First-principles data

1. orthorhombic Al3 Ta5 [Cmmm], substitutional Si on the Al site (next to 4 Al and 8 Ta), substitution level 1/12: PET-OMat-S (machine-learned potential) substitution energy -0.1 eV
2. tetragonal Ag1 Sr2 Zn1 [P4/mmm], neutral Ag-site vacancy, supercell size: 32 atoms: DFT-r2SCAN density of states within about 0.4 eV of the Fermi level 0.726 states/eV per atom